Computed values

Within rev-vdW-DF2, the reaction AlCl3* → AlCl2* + Cl* on Al-terminated NiAl(100) (remark: this method missed its lab check) is found to have an activation barrier from the adsorbed reactant of 0.26 eV and an energy of the transition state relative to the gas-phase reactant of -2.47 eV.

Within rev-vdW-DF2, the reaction SiCl3CH2CHCH2* → CH2CHCH2* + SiCl3* on Ni/Si-terminated NiSi(010) (axes b < a < c) (remark: this method missed its lab check; DFT didn't follow the whole path) is found to have an activation barrier from the adsorbed reactant of 0.90 eV and an energy of the transition state relative to the gas-phase reactant of -1.19 eV.

Within r2SCAN+rVV10//rev-vdW-DF2, CHNH2* → CNH2* + H* on D0₂₃-ZrAl3(110), Al-terminated (remark: the same calculation in rev-vdW-DF2 missed its lab check) is found to have an activation barrier from the adsorbed reactant of 0.97 eV.

Within rev-vdW-DF2, the reaction MoOBr4* → MoBr4* + O* on Si-terminated Mo5Si3(110) (remark: this method missed its lab check; the barrier may be far too high, as the path may not begin at the reactant's lowest pose) is found to have an activation barrier from the adsorbed reactant of 0.82 eV and an energy of the transition state relative to the gas-phase reactant of -3.04 eV.

Si2H6(ads) → SiH3SiH2(ads) + H(ads) on C54 TiSi2(111) (Si termination, CH3 precoverage 10.3 nm⁻²) (1.36 nm² cell) was studied in rev-vdW-DF2 (remark: this method missed its lab check on clean surfaces' barriers; the surface itself rearranges; the layer rearranges into a lower form than its reference; an adsorbed state may be short-lived; the layer has a lower arrangement that the search missed; counts from the reactant's rearranged layer; may include a further rebuilding of the surface; the barrier may be too low, as DFT didn't follow the whole path), where its activation barrier from the adsorbed reactant equals 2.35 eV.

Within optB88-vdW//rev-vdW-DF2, the surface reaction CH3CH2I* → C2H5* + I* on the (111) face of iridium at an initial methylcyclopentadienyl (MeCp) coverage of 1.9 nm⁻² (1.61 nm² cell) (remark: the same calculation in rev-vdW-DF2 missed its lab check on clean surfaces' barriers; further bonds break past the saddle) is found to have an activation barrier from the adsorbed reactant of 0.48 eV and a reverse activation barrier from the separately adsorbed products of 1.66 eV.

Within optB88-vdW//rev-vdW-DF2, the reaction Ru(acac)2(CO)2* → Ru(acac)(CO)2* + acac* on Al-terminated RuAl(100) precovered with 22.3 Ru per nm² (1.61 nm² cell, acac: acetylacetonate) (remark: the same calculation in rev-vdW-DF2 missed its lab check on clean surfaces' barriers; the program warned about an electronic state; the search may have missed a lower arrangement of the layer; DFT didn't follow the whole path) is found to have an activation barrier from the adsorbed reactant of 0.57 eV and an energy of the transition state relative to the gas-phase reactant of -4.60 eV.

Within rev-vdW-DF2, CH3CH2CH2CH3(ads) → CH3CH2CH2CH2(ads) + H(ads) on the Rh(100) surface (remark: this method missed its lab check) is found to have an activation barrier from the adsorbed reactant of 0.48 eV and an energy of the transition state relative to the gas-phase reactant of -0.07 eV.

the reaction Hf(N(CH3)2)2(Cp)* → Hf(N(CH3)2)2* + (Cp)* on Si-terminated HfSi(210) (axes b < c < a) was studied in r2SCAN+rVV10//rev-vdW-DF2 (remark: the same calculation in rev-vdW-DF2 missed its lab check; DFT didn't follow the whole path), where its activation barrier from the adsorbed reactant equals 1.60 eV.

Within rev-vdW-DF2, the reaction SiH2F2* → SiH2F* + F* on Si/Ti-terminated Ti5Si3(0001) (remark: this method missed its lab check; the program warned about an electronic state; the barrier may be too low, as DFT didn't follow the whole path) is found to have an activation barrier from the adsorbed reactant of 0.28 eV and an energy of the transition state relative to the gas-phase reactant of -2.07 eV.

Within RPBE//rev-vdW-DF2, the reaction CH3CH2I* → C2H5* + I* on Ru(0001) precovered with 1.3 PhEt per nm² (1.59 nm² cell, PhEt: ethylbenzene) is found to have an activation barrier from the adsorbed reactant of 0.44 eV and a reverse activation barrier from the separately adsorbed products of 1.68 eV.

the reaction Hacac* → acac* + H* on Al-terminated Ni2Al3(10-11) (Hacac: acetylacetone (enol), acac: acetylacetonate) was studied in RPBE//rev-vdW-DF2, where its activation barrier from the adsorbed reactant equals 1.17 eV and its energy of the transition state relative to the gas-phase reactant equals -0.31 eV.